{"compound": "hafnium carbide", "space_group": "No. 225", "system": "vacancy-assisted Os migration, substitutional on the C site, paired with V_C", "method": "optB86b-vdW on r²SCAN geometries", "remark": "not checked against measurements; activation energies built on it missed their lab check", "Em (3D) [eV]": 2.73, "peak energy of the highest impurity–vacancy exchange step, measured from the most strongly bound impurity–vacancy pair [eV]": 0.63}
{"compound": "diffusion of the pair of substitutional As and a vacancy on Si sites in bulk fluorite NiSi2", "method": "DFT-PBEsol", "remark": "not checked against measurements", "diffusion barrier [eV]": 1.34}
{"compound": "tetragonal germanium dioxide", "system": "interstitial Sn diffusion, path: the lowest for long-range travel along one line, charge +4", "method": "DFT-r2SCAN", "remark": "not checked against measurements", "activation energy for migration [eV]": 2.39, "pressure derivative of the migration barrier, dE_m/dP [Å^3]": 0.7, "slope of migration energy vs. tensile biaxial strain in the (001) plane [meV/%]": -129, "lower limit over orientations of the slope of hopping barrier versus tensile strain, uniaxial loading along [100] [meV/%]": -168, "max. dE_m/dε over orientations (uniaxial stress ∥ [100], tensile ε > 0) [meV/%]": 100}
{"compound": "diffusion of the pair of substitutional Mn and a vacancy on Si sites in bulk C54 TiSi2", "method": "RPBE", "remark": "not checked against measurements", "diffusion barrier [eV]": 0.74}
{"compound": "tantalum nitride", "space_group": "No. 187", "system": "vacancy-assisted Rh migration, substitutional on the Ta site, paired with V_Ta", "method": "optB86b-vdW on r²SCAN geometries", "remark": "not checked against measurements; activation energies built on it missed their lab check", "migration barrier within the (001) plane [eV]": 3.59, "upper bound on the barrier to 3D long-range migration, Em [eV]": 4.20, "peak energy of the highest impurity–vacancy exchange step, measured from the most strongly bound impurity–vacancy pair [eV]": 2.98}
{"compound": "molybdenum monocarbide", "space_group": "No. 187", "system": "vacancy-assisted Ga migration, substitutional on the C site, paired with V_C", "method": "PBEsol on r²SCAN geometries", "remark": "not checked against measurements; activation energies built on it missed their lab check", "migration barrier within the (001) plane [eV]": 2.23, "upper bound on the barrier to 3D long-range migration, Em [eV]": 5.20, "peak energy of the highest impurity–vacancy exchange step, measured from the most strongly bound impurity–vacancy pair [eV]": 1.65}
{"compound": "c-boron arsenide", "system": "interstitial Hf diffusion, path: the lowest for long-range travel, charge 0", "method": "DFT-r2SCAN", "remark": "not checked against measurements", "activation energy for migration [eV]": 2.30, "pressure derivative of the migration barrier, dE_m/dP [Å^3]": 6.9, "biaxial strain sensitivity of the activation energy for migration, (001) plane, tension positive, signed minimum over orientations [meV/%]": -158, "dE_m/dε for in-plane biaxial strain, (001) plane (ε > 0 in tension, max. over orientations) [meV/%]": 23, "lower limit over orientations of the slope of hopping barrier versus tensile strain, uniaxial loading along [110] [meV/%]": -164, "max. dE_m/dε over orientations (uniaxial stress ∥ [110], tensile ε > 0) [meV/%]": 52}
{"compound": "ditungsten carbide", "space_group": "No. 162", "system": "interstitial Au diffusion", "method": "DFT-r2SCAN", "remark": "not checked against measurements", "migration barrier within the (001) plane [eV]": 1.46, "Em (3D) [eV]": 2.61, "highest saddle-point energy along the Au diffusion path relative to bulk Au [eV]": 7.50}
{"compound": "zinc-blende GaP", "space_group": "F-43m", "system": "Be migration by the interstitial mechanism, path: the lowest for long-range travel, charge +2", "method": "DFT-r2SCAN", "remark": "not checked against measurements", "activation energy for migration [eV]": 0.97, "pressure derivative of the migration barrier, dE_m/dP [Å^3]": -0.9, "biaxial strain sensitivity of the activation energy for migration, (001) plane, tension positive, signed minimum over orientations [meV/%]": 1, "dE_m/dε for in-plane biaxial strain, (001) plane (ε > 0 in tension, max. over orientations) [meV/%]": 8, "lower limit over orientations of the slope of hopping barrier versus tensile strain, uniaxial loading along [110] [meV/%]": -18, "max. dE_m/dε over orientations (uniaxial stress ∥ [110], tensile ε > 0) [meV/%]": 21}
{"compound": "NbN", "space_group": "P-6m2", "system": "Mn migration by the interstitial mechanism", "method": "DFT-r2SCAN", "remark": "not checked against measurements", "Em (3D) [eV]": 2.90, "highest saddle-point energy along the Mn diffusion path relative to bulk Mn [eV]": 9.99}
{"compound": "AlCTa2", "space_group": "No. 194", "system": "vacancy-assisted Be migration, substitutional on the Al site, paired with V_Al", "method": "PBEsol on r²SCAN geometries", "remark": "not checked against measurements; activation energies built on it missed their lab check", "migration barrier within the (001) plane [eV]": 0.71, "peak energy of the highest impurity–vacancy exchange step, measured from the most strongly bound impurity–vacancy pair [eV]": 0.62}
{"compound": "Au", "space_group": "Fm-3m", "system": "Ca migration by the vacancy mechanism, on Au's site, paired with a vacancy of Au", "method": "DFT-r2SCAN", "remark": "not checked against measurements", "Em (3D) [eV]": 0.42, "peak energy of the highest impurity–vacancy exchange step, measured from the most strongly bound impurity–vacancy pair [eV]": 0.30, "Eb(solute–vacancy), with Eb > 0 for attraction [eV]": 0.09}
{"compound": "dimolybdenum carbide", "space_group": "No. 60", "system": "vacancy-assisted Ir migration, replacing molybdenum, paired with a molybdenum vacancy, with a < c < b", "method": "RPBE on r²SCAN geometries", "remark": "not checked against measurements; activation energies built on it missed their lab check", "Em along [001] [eV]": 2.65, "upper estimate of the hopping barrier for two-dimensional migration within the (010) plane [eV]": 2.75, "upper bound on the barrier to 3D long-range migration, Em [eV]": 2.87, "peak energy of the highest impurity–vacancy exchange step, measured from the most strongly bound impurity–vacancy pair [eV]": 2.27}
{"compound": "OsAl", "space_group": "Pm-3m", "system": "Ca migration by the vacancy mechanism, on Al's site, paired with a vacancy of Al", "method": "DFT-r2SCAN", "remark": "not checked against measurements; an upper bound; activation energies built on it missed their lab check", "Em (3D) [eV]": 4.62, "peak energy of the highest impurity–vacancy exchange step, measured from the most strongly bound impurity–vacancy pair [eV]": 3.36}
{"compound": "titanium monosilicide", "space_group": "No. 62", "system": "vacancy-assisted Mo migration, on the Ti site, paired with a V_Ti, axes b < c < a", "method": "RPBE on r²SCAN geometries", "remark": "not checked against measurements; activation energies built on it missed their lab check", "Em along [010] [eV]": 3.60, "upper bound on the barrier to 3D long-range migration, Em [eV]": 3.79, "peak energy of the highest impurity–vacancy exchange step, measured from the most strongly bound impurity–vacancy pair [eV]": 3.60}
{"compound": "TaC", "space_group": "Fm-3m", "system": "Nb migration by the interstitial mechanism", "method": "RPBE on r²SCAN geometries", "remark": "not checked against measurements", "Em (3D) [eV]": 0.39, "highest saddle-point energy along the Nb diffusion path relative to bulk Nb [eV]": 11.81}
{"compound": "tungsten disilicide", "space_group": "No. 139", "system": "vacancy-assisted Pd migration, substitutional on the W site, paired with V_W", "method": "DFT-r2SCAN", "remark": "not checked against measurements; an upper bound; activation energies built on it missed their lab check", "migration barrier within the (001) plane [eV]": 6.91, "upper bound on the barrier to 3D long-range migration, Em [eV]": 7.83, "peak energy of the highest impurity–vacancy exchange step, measured from the most strongly bound impurity–vacancy pair [eV]": 3.10}
{"compound": "tantalum diboride", "space_group": "No. 191", "system": "interstitial Pd diffusion", "method": "DFT-r2SCAN", "remark": "not checked against measurements; the ideal crystal is unstable in this method", "migration barrier within the (001) plane [eV]": 4.31, "upper bound on the barrier to 3D long-range migration, Em [eV]": 4.35, "highest saddle-point energy along the Pd diffusion path relative to bulk Pd [eV]": 10.95, "relative energy of the true interstitial configuration, referenced to the most stable configuration with the atom on a host site [eV]": 4.16, "direct interstitial hopping barrier (no intermediate substitutional configuration) [eV]": 0.15}
{"compound": "tantalum hemicarbide", "space_group": "No. 164", "system": "vacancy-assisted Mg migration, substitutional on the Ta site, paired with V_Ta", "method": "optB86b-vdW on r²SCAN geometries", "remark": "not checked against measurements; activation energies built on it missed their lab check", "migration barrier within the (001) plane [eV]": 3.59, "upper bound on the barrier to 3D long-range migration, Em [eV]": 6.21, "peak energy of the highest impurity–vacancy exchange step, measured from the most strongly bound impurity–vacancy pair [eV]": 2.63}
{"compound": "nickel monosilicide", "space_group": "No. 62", "system": "vacancy-assisted Cd migration, Si sublattice, paired with V_Si, lattice parameters b < a < c", "method": "DFT-r2SCAN", "remark": "not checked against measurements; an upper bound; activation energies built on it missed their lab check", "Em along [010] [eV]": 1.50, "upper bound on the barrier to 3D long-range migration, Em [eV]": 1.77, "peak energy of the highest impurity–vacancy exchange step, measured from the most strongly bound impurity–vacancy pair [eV]": 0.33}
{"compound": "nickel monoaluminide", "space_group": "No. 221", "system": "vacancy-assisted Sc migration, substitutional on the Ni site, paired with V_Ni", "method": "RPBE on r²SCAN geometries", "remark": "not checked against measurements; an upper bound; activation energies built on it missed their lab check", "Em (3D) [eV]": 2.45, "peak energy of the highest impurity–vacancy exchange step, measured from the most strongly bound impurity–vacancy pair [eV]": 0.95}
{"compound": "diffusion of the N self-interstitial along the Σ5 (310)[001] symmetric tilt grain boundary in rock-salt TiN", "method": "DFT-r2SCAN", "remark": "not checked against measurements", "Em along [001] [eV]": 2.23, "Em along [1-30] [eV]": 2.33, "migration barrier along the easiest direction, referenced to bulk [eV]": 1.60, "migration barrier in the easiest direction minus the bulk's, plus the segregation energy [eV]": -2.54}
{"compound": "diffusion of the pair of substitutional S and a vacancy on Si sites along the coincidence interface of tetragonal MoSi2(110) with N-terminated TiN(111)", "system": "commensurate 4:9 interface supercell, rotated 0.1°, TiN strained 0.9%/0.6%", "method": "DFT-PBEsol", "remark": "the same calculation in r2SCAN missed its lab check; an idealized interface", "Em along [-111] [eV]": 1.82, "Em in the plane, perpendicular to [-111] [eV]": 1.82, "migration barrier along the easiest direction, referenced to bulk [eV]": 0.70, "migration barrier in the easiest direction minus the bulk's, plus the segregation energy [eV]": -0.52}
{"compound": "rhodium aluminide", "space_group": "No. 221", "system": "vacancy-assisted Ca migration, substitutional on the Al site, paired with V_Al", "method": "PBEsol on r²SCAN geometries", "remark": "not checked against measurements; an upper bound; activation energies built on it missed their lab check", "Em (3D) [eV]": 1.99, "peak energy of the highest impurity–vacancy exchange step, measured from the most strongly bound impurity–vacancy pair [eV]": 1.39}
{"compound": "diffusion of the pair of substitutional P and a vacancy on Si sites along the (211) twin boundary in C11b MoSi2", "method": "DFT-PBEsol", "remark": "not checked against measurements", "Em along [1-20] [eV]": 1.34, "Em along [21-5] [eV]": 1.34, "migration barrier along the easiest direction, referenced to bulk [eV]": 0.52}
{"compound": "monoclinic zirconia", "system": "interstitial Pt diffusion, path: the lowest for long-range travel along one line, charge +2", "method": "DFT-r2SCAN", "remark": "not checked against measurements", "activation energy for migration [eV]": 3.73}
{"compound": "cubic scandium oxide", "space_group": "No. 206", "system": "interstitial In diffusion, path: the lowest for long-range travel, charge +3", "method": "DFT-r2SCAN", "remark": "not checked against measurements", "activation energy for migration [eV]": 1.42}
{"compound": "diffusion of the N vacancy along the Σ5 (310)[001] symmetric tilt grain boundary in rock-salt ZrN", "method": "RPBE", "remark": "not checked against measurements", "Em along [001] [eV]": 1.95, "Em along [1-30] [eV]": 2.24, "migration barrier along the easiest direction, referenced to bulk [eV]": -1.27, "migration barrier in the easiest direction minus the bulk's, plus the segregation energy [eV]": -1.59}
{"compound": "Hf", "space_group": "P63/mmc", "system": "Ta migration by the vacancy mechanism, on Hf's site, paired with a vacancy of Hf", "method": "PBEsol on r²SCAN geometries", "remark": "not checked against measurements", "migration barrier within the (001) plane [eV]": 0.98, "upper bound on the barrier to 3D long-range migration, Em [eV]": 1.12, "peak energy of the highest impurity–vacancy exchange step, measured from the most strongly bound impurity–vacancy pair [eV]": 0.98, "Eb(solute–vacancy), with Eb > 0 for attraction [eV]": 0.07}
{"compound": "N2TaTi", "space_group": "No. 141", "system": "interstitial Re diffusion, ordered alloy", "method": "DFT-r2SCAN", "remark": "not checked against measurements", "Em along [100] [eV]": 1.60, "Em (3D) [eV]": 1.77, "highest saddle-point energy along the Re diffusion path relative to bulk Re [eV]": 10.24}
{"compound": "NbSi2", "space_group": "P6222", "system": "Fe migration by the interstitial mechanism", "method": "RPBE on r²SCAN geometries", "remark": "not checked against measurements", "Em along [001] [eV]": 2.16, "Em (3D) [eV]": 2.31, "highest saddle-point energy along the Fe diffusion path relative to bulk Fe [eV]": 3.63}
{"compound": "diffusion of the pair of substitutional Mg and a vacancy on Al sites along the Σ5 (310)[001] symmetric tilt grain boundary in L12 Al3Sc", "method": "DFT-r2SCAN", "remark": "not checked against measurements", "Em along [001] [eV]": 1.39, "Em along [1-30] [eV]": 2.34, "migration barrier along the easiest direction, referenced to bulk [eV]": 0.30, "migration barrier in the easiest direction minus the bulk's, plus the segregation energy [eV]": -1.09}